DFT results

ScMnPt2 (No. 139) | SevenNet-l3i5 (machine-learned potential) | average volume per atom 16 Å³/atom